At the DFT-r2SCAN level, Ca₂Cs₂TeO₆ (space group C2/m) shows a volume of 18.7 Å³ per atom.

According to DFT-r2SCAN, a (10-1) slab of Ru₈Zn₂Bi₆O₂₇ (space group C2) has a work function of 4.55 eV.